First-principles data

## Ni3Ge4 (nickel germanide) (space group C2/m)
PBEsol results
mean atomic volume: 13.9 Å³/atom

## intermetallic MgZrZn (space group P4/nmm)
PBEsol results
calculated electronic band gap: 0.00 eV